Computed values

According to PBEsol ΔSCF on r2SCAN+rVV10 geometries, a Cl atom (in Al2Cl5; bonded to 2 Al) of reacted Al2Cl6 (split into Al2Cl5 (on Cu) and Cl (on Cu)) on clean Cu(111) (coverage 1.14 per nm²) (remark: not checked against measurements; other products may be lower) has a ΔBE(Cl 2p3/2) vs. Cl bonded to 2 Al in gas-phase Al2Cl6, after adding the work function Φ of the adsorbate-free surface of -2.79 eV.
According to r2SCAN with spin–orbit coupling, Y3AlC3 [Pmma] (r2SCAN structure, axes b < a < c) (remark: without dispersion, so weakly bound layers or chains may lie too far apart) has a ρ₀λ product along a (constant mean free path approximation) of 20.4 ×10⁻¹⁶ Ω m², a resistivity–mean free path product for transport along b, constant-λ approximation of 19.5 ×10⁻¹⁶ Ω m², a ρ₀λ product along c (constant mean free path approximation) of 45.8 ×10⁻¹⁶ Ω m² and a ρ×λ figure of merit (constant mean free path, from the isotropic average of the conductivity tensor) of 24.6 ×10⁻¹⁶ Ω m².
According to DFT-LDA, the perovskite polymorph of CaHfO3 ((111) film at -2% biaxial strain, space group P21/c, pseudocubic axes a ≤ b ≤ c, single domain at 0 K and fixed strain) (remark: not checked against measurements) has a mean zero-frequency dielectric permittivity ε(0) of 26.3, a static dielectric constant perpendicular to the film of 29.4, a static κ along the a axis of 32.9, a static dielectric constant along b of 23.0 and a static dielectric tensor component εcc of 23.0.
At the r2SCAN+rVV10 level, RuO4 adsorbed on bare C54-TiSi2(001) (coverage 0.64 per nm², intact) (remark: partly dissociated, with a bond stretched by over 18%; the thin slab distorts; the surface is metastable, as it has a lower form; at best metastable, as a reacted form is lower in r2SCAN+rVV10; a bond of the surface opens) shows a shortest bond from adsorbate Ru to surface Si of 2.25 Å, a shortest bond from adsorbate O to surface Ti of 1.73 Å, a shortest bond from adsorbate O to surface Si of 1.66 Å and a maximum adsorption-induced Ru–O bond length change of 0.431 Å.
At the HSE06 hybrid DFT level, CaBe2Ge2-type LaIr2Si2 (r2SCAN structure) shows an average Fermi velocity of 5.50 ×10⁵ m/s.
At the r2SCAN ΔSCF level, a Ga atom (with a share of the trapped electrons; neighbours O at 1.84, 1.89 and 1.94 Å; nearest metal Ga at 2.46 Å; 1.8 Å from the defect) at an O vacancy holding one H (charge -1; as H on metal; the missing O was bonded to 3 Ga; nearest metals Ga at 1.3 Å, Ga at 1.8 Å, Ga at 2.5 Å, Ga at 3.0 Å and Ga at 3.1 Å) in amorphous-phase Ga2O3 (remark: not checked against measurements; a learned potential made the glass; metals trap two of the electrons, and in HSE06 such forms are almost never as stable as charge +1; without the cell's charged background, about 0.2 eV higher per unit of positive charge) shows a ΔBE(Ga 2p) relative to the Ga mean in the defect-free film of -0.41 eV.
According to rev-vdW-DF2//r2SCAN+rVV10, tetrakis(ethylmethylamido)hafnium adsorbed on a full inhibitor layer of aniline (bound by aniline + OH* → C6H6N* + H2O; 4.2 per nm²) on a-HfO2 with a surface OH coverage of 6.7 per nm² (1.19 nm² cell) (remark: not checked against measurements; crowded by its periodic images; one patch of a glass that a learned potential made) has an E_ads of the molecule (negative = bound) of -0.74 eV.
According to HSE06 ΔSCF on r2SCAN geometries, an O atom (of a hydroxyl; neighbours Zn at 1.99 Å (which has 4 O), In at 2.16 Å (6 O), Ga at 2.30 Å (5 O); H at 0.973 Å; 0.97 Å from the defect) at interstitial H (charge +1; as a hydroxyl; nearest metals Zn at 2.5 Å, In at 2.7 Å, Ga at 2.8 Å, Ga at 3.0 Å and In at 3.1 Å) in amorphous In-Ga-Zn oxide (In:Ga:Zn = 3:1:2) (remark: a learned potential made the glass; the structure isn't a minimum in HSE06; without the cell's charged background, about 0.2 eV higher per unit of positive charge) has a ΔBE(O 1s) relative to the O mean in the defect-free film of 1.80 eV.
According to DFT (PBEsol), off-center Cl on Zr's site in ZrAl [Cmcm] (remark: not checked against measurements) has an E_f − E_f,min for Cl sites, Zr-rich limit bounded by zero native defect formation energy of 2.88 eV, an E_f − E_f,min for Cl sites, Al-rich limit bounded by zero native defect formation energy of 0.62 eV and a defect formation energy relative to the lowest-energy Cl site, with chemical potentials halfway between their extremes of 1.75 eV.
According to r2SCAN+rVV10, free-standing single layer of 1T-HfSe2 with one adsorbed hydrogen atom (remark: the same atoms are lower as another defect; such values missed their lab check) has a (+/−) charge transition level above the VBM of 0.80 eV, a (+/−) charge transition level below the CBM of 0.15 eV and a vacuum-referenced (+1/-1) charge transition level of -5.10 eV.
According to HSE06 on r2SCAN geometries, a metal with a share of the trapped electrons at interstitial H (charge -1; with two electrons trapped on metals) in amorphous InGaZnO4 of low density (5.53 g/cm³) (remark: such values missed their lab check; a learned potential made the glass; most sites may ionize in a larger cell; some sites include a lasting rearrangement of the glass; most sites are probably less stable than at charge +1) has a site-averaged magnitude of the ⁶⁷Zn NMR quadrupolar coupling C_Q (8 such Zn sites) of 25.5 MHz, a ⁶⁷Zn C_Q magnitude (min of 8 Zn sites) of 18.4 MHz, a 8-site maximum of the magnitude of C_Q = eQV_zz/h for Zn-67 where the atom in question is Zn of 32.4 MHz and a standard deviation (1σ) of the magnitude of the ⁶⁷Zn quadrupolar coupling constant C_Q over 8 Zn sites of 5.5 MHz.
At the r2SCAN+rVV10 with HSE06 band edges + a hydrogenic model with r2SCAN's band mass level, the point defect Li_i in trigonal tellurium (remark: an unsure finite-size correction; a lower state may be missing; spin-orbit coupling matters here, and is left out; this method missed its lab check) shows a (+/0) charge transition level above the VBM of 0.61 eV and a (+/0) charge transition level below the CBM of 0.00 eV.
According to optB88-vdW//rev-vdW-DF2, the reaction Ru(acac)2(CO)* → Ru(acac)(CO)* + acac* on Ru(10-15) (acac: acetylacetonate) (remark: the same calculation in rev-vdW-DF2 missed its lab check; the barrier may be far too high, as the path may not begin at the reactant's lowest pose; no saddle, and the path may rise further) has an Ea along the proposed path (from the adsorbed reactant) of 0.37 eV.
At the rev-vdW-DF2 level, the band of the bend of OH bonded to Si (the higher in wavenumber of 2 such; one mode per cell) at the reacting site after the step O-H* + SiH3(NiPr2) → O-SiH3* + HNiPr2 on hydroxylated α-cristobalite SiO2(101) (single silanols, 4.9 OH/nm²) (1.6 nm² cell) (remark: not checked against measurements; the product may have lower forms; less sure, as it couples to atoms that were held) shows an absolute IR intensity A per cell (E-field perpendicular to the surface) of 25 km/mol.
According to r2SCAN+rVV10, a free-standing (010) film of 6 cation layers cut from monoclinic (P21/c) Hf0.5Zr0.5O2 (Hf and Zr in alternate planes, with 2 × (O added as a peroxide) on each face per 27 Å² cell) (remark: the same calculation in HSE06 missed its lab check; the k-mesh can miss a band edge) has an ionization energy (IE) from the bulk VBM to the mean vacuum level of the two faces of 8.18 eV.
At the r2SCAN+rVV10 level, an inhibitor layer of ethanol (bound by EtOH + OH* → C2H5O* + H2O) on a-Al2O3 with a surface OH coverage of 7.2 per nm² (1.11 nm² cell) (remark: this method missed its lab check on layers' densities and losses; one patch of a glass that a learned potential made; the slab has a lower form) shows a mean reaction energy of the molecules added between 0 and 0.9 per nm² of -0.21 eV, a mean reaction energy of the molecules added between 0.9 and 1.8 per nm² of -0.15 eV, a mean reaction energy of the molecules added between 1.8 and 2.7 per nm² of -0.13 eV, a mean reaction energy of the molecules added between 2.7 and 3.6 per nm² of -0.16 eV, a mean reaction energy of the molecules added between 3.6 and 4.5 per nm² of 0.08 eV and a mean reaction energy of the molecules added between 4.5 and 5.4 per nm² of 0.22 eV.
At the PBE0-D3(BJ)/SMD//B3LYP-D4 with no outer waters and a literature proton hydration energy level, the aqueous half-reaction [Fe(C2H3N3)(H2O)5]³⁺ + e⁻ ⇌ [Fe(C2H3N3)(H2O)5]²⁺ (ligand, in any protonation state: 1,2,4-triazole) (remark: the same calculation in ωB97M-V/SMD missed its lab check; the method's mean absolute error on like measurements is 0.38 V) shows a standard reduction potential vs. SHE of 1.65 V.
According to r2SCAN+rVV10, antipolar orthorhombic (Pbca) ZrO2 with Al on 6.25% of the cation sites and compensating vacancies on 1.56% of the O sites (clamped to the polar phase's (001) plane at 0% biaxial strain, in its own lowest orientation, one quasi-random Zr30Al2O63 cell) (remark: not checked against measurements) has a pseudocubic lattice parameter, shortest axis of 5.019 Å, a middle pseudocubic lattice parameter of 5.044 Å and a largest of the three pseudocubic cell lengths of 5.257 Å.
At the HISS level, V_O near the SiO2/4H-SiC interface, polar (0001) and (000-1) faces (5.0 Å into the amorphous SiO2 from interface 1, the Si face, (0001), of 4H-SiC against SiO2, at a site bonded to 2 Si, Fermi level at the VBM of 4H-SiC, against O2 molecules) (remark: one site in one model; not checked against measurements) shows an E_f (q = +2) of 5.71 eV, an E_f (q = +1) of 6.74 eV and an E_f (q = 0) of 6.49 eV.
According to HSE06 (relaxed in HSE06), the chlorine-on-oxygen substitutional defect in amorphous indium-gallium-zinc oxide (In:Ga:Zn molar ratio of 3:1:1) (at an O site originally bonded to Zn at 1.96 Å, Zn at 2.06 Å, In at 2.08 Å, Zn at 2.14 Å, Fermi level at the conduction band minimum, against ½Cl2 and ½O2) (remark: a learned potential made the glass; not checked against measurements; one site in one model) has an E_f (q = +1) of 1.01 eV.
According to r2SCAN + T-matrix and Boltzmann transport, interstitial Li in C [Fd-3m] (charge +1, no free-carrier scattering, 1e20 defects/cm³) (remark: this method missed its lab check on dopants that give free carriers) has a lattice thermal conductivity at room temperature with a boundary scattering length of 20 nm of 68.6 W/m·K, a lattice thermal conductivity at room temperature with a boundary scattering length of 100 nm of 223 W/m·K and a lattice thermal conductivity at room temperature with a boundary scattering length of 1000 nm of 637 W/m·K.
According to HSE06 on r2SCAN geometries, an In atom (bonded to 5 O and 1 H; to 5 O without the defect; 2.05 Å from the defect) at interstitial H (charge -1; as H on metal; nearest metals In at 1.8 Å, In at 2.0 Å, Zn at 3.0 Å, Zn at 3.0 Å and Zn at 3.2 Å) in amorphous phase of In-Ga-Zn-O with 1:1:4 cation stoichiometry (remark: such values missed their lab check, which had only other elements; a learned potential made the glass; usually not the lowest form at this charge; includes a lasting rearrangement of the glass) has a C_Q (e²qQ/h) of ¹¹⁵In of -262 MHz.
At the r2SCAN meta-GGA level, HfO2:Nd (12.5 cat%) in the monoclinic P21/c phase with compensating V_O on 3.12% of sites (stress-free, one quasi-random Hf28Nd4O62 cell) (remark: not checked against measurements; the polar phase is strongly distorted) shows a ΔE vs. Pca2_1 of -26.8 meV per formula unit.
According to transition-state theory on optB88-vdW//r2SCAN+rVV10, the reaction AlMe3 → AlMe2* + Me* (AlMe3 = trimethylaluminium) on clean W(110) (1.13 nm² cell, gas at 10 Pa) (remark: r2SCAN+rVV10 missed its lab check on sticking probabilities; an upper limit; no saddle was found; other bonds change too) has a log10 of the net rate per site in s⁻¹ at 150 °C, ignoring competing reactions of 4.5, a log10 of the net rate per site in s⁻¹ at 250 °C, ignoring competing reactions of 4.4, a log10 of the net rate per site in s⁻¹ at 350 °C, ignoring competing reactions of 4.4 and a log10 of the net rate per site in s⁻¹ at 450 °C, ignoring competing reactions of 2.7.
According to ωB97M-V//ωB97X-D3(BJ), the gas-phase ion-pair formation e⁻ + AlCl2(NHtBu) → AlCl2⁻ + NHtBu⁺ (rearranged) + e⁻ (remark: not checked against measurements) has a 0 K thermochemical limit for the reaction of 6.85 eV.
According to r2SCAN with HSE06 band edges, Ga on Hf's site in HfSiO4 [I41/amd] (remark: a charge may not be stable; the host's gap may be too narrow; this method missed its lab check) has a (2−/3−) charge transition level above the VBM of 6.28 eV and a (2−/3−) charge transition level below the CBM of 0.96 eV.
At the r2SCAN ΔSCF level, Ga_In–F_i in c-indium sesquioxide (charge -1, on the In site with 6 O at 2.18 Å, atom: O with 1 Ga at 1.92 Å, 3 In at 2.18 to 2.37 Å and 1 F at 2.47 Å, 1.9 Å from the defect) (remark: such values missed their lab check) shows an O 1s core-electron binding energy shift (ΔCEBE) relative to the pristine lattice of -0.77 eV, an initial-state contribution to the O 1s core-level shift relative to the perfect crystal of -0.87 eV and a final-state contribution to the O 1s core-level shift relative to the perfect crystal of 0.10 eV.
According to r2SCAN meta-GGA, a V_O filled by two H in amorphous In-Zn-O, In:Zn = 2:1 (mean over sites, Fermi level at the conduction band minimum, against ½O2 and ½H2) (remark: a learned potential made the glass; not checked against measurements) has an E_f (q = +2) of 1.21 eV and an E_f (q = 0) of 3.58 eV.
According to r2SCAN-D4/SMD//B3LYP-D4 with no outer waters, the aqueous equilibrium [Mn(NH3)3(H2O)3]²⁺ + NH3 ⇌ [Mn(NH3)4(H2O)2]²⁺ + H2O (remark: the same calculation in ωB97M-V/SMD missed its lab check; the method's mean absolute error on like measurements is 8.8 log units) has a log K for binding at 25 °C of 2.6.
At the r2SCAN+rVV10 level, m-HfO2 (P21/c) with Zr on 75% of cation sites, arranged so the dopants fill neighbouring cation planes in turn, the planes normal to the polar phase's b axis (stress-free, Zr24Hf8O64 cell) shows a mean static dielectric constant at fixed strain of 19.1, a lowest eigenvalue of the clamped static dielectric tensor of 15.6, an intermediate principal value of the clamped static dielectric tensor of 20.0 and a largest principal static relative permittivity ε^S of 21.8.
At the RPBE//rev-vdW-DF2 level, the reaction Rh(cyclo[CH2CH2CHCHCH2CHCHCH])(Cp)* → Rh(Cp)* + cyclo[CH2CH2CHCHCH2CHCHCH]* on Rh(211) (remark: this method puts whole depositions too far uphill) shows a ΔE_rxn (species adsorbed separately) of -0.96 eV.
At the HSE06 hybrid DFT level, nitrogen incorporated in place of oxygen in an amorphous In-Ga-O network (In-to-Ga ratio of 1 to 2) (at an O site originally bonded to Ga at 1.94 Å, Ga at 1.97 Å, In at 2.19 Å) (remark: a learned potential made the glass; not checked against measurements, and a related check on crystals missed; a single hole may be bound too weakly; one site in one model) shows an effective electron correlation energy (U) of 0.40 eV.